tetragonal CdCl6Cs2Pb (space group #123)
functional: PBE
formation energy from the elements: -1.53 eV/atom

HfSiO4 (space group P-421m), (100) surface, 9.0 Å film
functional: PBE
remark: doubtful: it includes the strain energy of another functional's geometry
surface energy per unit area: 0.46 J/m^2

HfZrC (space group Pmn21), (100) surface, 10.0 Å film
functional: LDA
surface energy per unit area: 2.78 J/m^2

trigonal Co2Cu3Ni (space group #164)
functional: PBE
unit-cell edge length a: 2.513 Å
lattice parameter c: 12.52 Å

tetragonal NbO4Ti (space group #119)
functional: SevenNet-l3i5 (machine-learned potential)
V/N: 12.7 Å³/atom

W3Mo2 (space group Fmmm), (010) surface, 6.7 Å film
functional: PBEsol
surface energy per unit area: 3.45 J/m^2

cubic CdF2, (110) face, 5.6 Å film
functional: PET-MAD-S 1.6 (machine-learned potential)
surface energy per unit area: 0.76 J/m^2

rhombohedral Al3Cu2 (space group #166), Au incorporated on the Cu sublattice (AuCu), 12.5% Au
functional: PBE
electronic density of states near the Fermi level (within about 0.4 eV): 0.323 states/eV per atom

löllingite (As2Fe), (010) face, 15.0 Å film
functional: PBEsol
workfunction: 5.01 eV

monoclinic NbO5V (space group #10)
functional: PBEsol
crystal density: 3.427 g/cm3
⟨d_NN⟩: 1.764 Å
length of lattice vector b: 3.396 Å
conventional unit-cell parameter β: 91.48 deg
V–neighbour distance averaged over the 5 closest atoms: 1.816 Å

orthorhombic ordered W0.5Mo0.5Si2 (space group #67), (110) face, 7.8 Å film
functional: PBEsol
electronic density of states near the Fermi level (within about 0.2 eV): 0.418 states/eV per atom

phenacite-type Ge3N4, (0001) face, 7.8 Å film
functional: PBE0@PBE
ionization energy: 7.16 eV

B2 MnV, (110) face, 10.2 Å film
functional: MACE-MPA-0 (machine-learned potential)
surface energy per unit area: 2.66 J/m^2

triclinic As3GaIn2 (space group #1)
functional: PBE
unit-cell edge length a: 4.253 Å
length of lattice vector b: 8.219 Å
lattice parameter c: 10.18 Å
crystal density: 5.259 g/cm3
⟨d_NN⟩: 2.569 Å
In–neighbour distance averaged over the 4 closest atoms: 2.663 Å

Ba4SnPbO8 (space group P2/m)
functional: PBEsol
remark: doubtful: it includes the strain energy of another functional's geometry
formation energy from the elements: -2.14 eV/atom

monoclinic HgSeTe2Zn2 (space group #8), Al incorporated on the Hg sublattice (AlHg), under +4.5% of biaxial strain in the (10-10) plane (on the ordered crystal's own axes), 1 in 4
functional: PBEsol
energy of substitution: -0.31 eV